| Compound | Symmetry | System | Method | Result | observed |
|---|---|---|---|---|---|
| Cs2LaReN4 | Pmn21 | - | r²SCAN | calculated E_gap 2.44 eV | - |
| HgScO2 | R-3m | - | GGA-PBEsol | shear modulus G 37 GPa; E 101 GPa | - |
| Zr2BeB3 | P6/mmm | - | r²SCAN | ρ 5.65 g/cm³; energy relative to the most stable decomposition products 2 meV/atom; cohesive energy E_c 6.49 eV atom⁻¹; density of states at the Fermi level 0.22 per eV per atom | - |
| CaP3NOF18 | P3 | - | HSE | calculated E_gap 5.08 eV | - |
| BiFeO3 | Cc | - | r2SCAN+U, at 0 K, by one route | P_s 146.8 μC cm⁻² | BiFeO3 (phase not stated): spontaneous polarisation = 100 μC/cm² (approximate value) |
| Al4Ge3O12 | C2/m | - | r²SCAN | cell volume per atom 9.7 A^3/atom | - |
| Al2SiO5 | I41/amd | temperature: 600 | r²SCAN | κ_L along the highest-κ direction at 600 K (r2SCAN, BTE) 11.06 W/(m·K); isotopically pure average lattice thermal conductivity at 600 K (r2SCAN, BTE) 8.95 W/(m·K); four-phonon scattering fraction for heat-carrying modes at 600 K from the Boltzmann transport equation with r2SCAN 13.3 %; Λ_50 at 600 K (phonon BTE, r2SCAN) 10.3 nm; lattice contribution to the thermal conductivity along a at 600 K (Boltzmann transport, r2SCAN functional) 11.06 W/(m·K); lattice contribution to the thermal conductivity along b at 600 K (Boltzmann transport, r2SCAN meta-GGA) 11.06 W/(m·K) | - |
| LiCd3 | Pm-3m | (110) facet | r²SCAN | surface energy per unit area 0.63 J/m^2 | - |
| LaAgMgTeO6 | P21 | - | r²SCAN | calculated E_gap 2.55 eV | - |
| NaPt3P | P4/nmm | - | GGA-PBEsol | shear modulus G 59 GPa; E 158 GPa | - |
| InGaTeO6 | P42nm | - | HSE | calculated E_gap 2.76 eV | - |
| Mg30CdZnO32 | P4/mmm | - | HSE | enthalpy of formation -2.69 eV atom⁻¹ | - |
| Al16Sb15Te | I-43m | - | r2SCAN, quasi-harmonic to first order | r²SCAN orientation-averaged coefficient of linear thermal expansion at 300 K 5.4 ×10⁻⁶ K⁻¹; r2SCAN average linear TEC in the range 300–1000 K 6.2 ×10⁻⁶ K⁻¹; average Grüneisen parameter at 300 K (r2SCAN) 0.65; (∂P/∂T)_V at 300 K (r2SCAN) 0.84 MPa/K | - |
| Tl2SeO3 | P-3m1 | - | r2SCAN+rVV10 | calculated E_gap 2.57 eV | - |
| RbNbSe2 | P63/mmc | - | HSE | calculated lowest direct bandgap 1.37 eV | - |
| Po5Te4I | I4/mmm | - | r2SCAN+rVV10 | cell volume per atom 35.1 A^3/atom | - |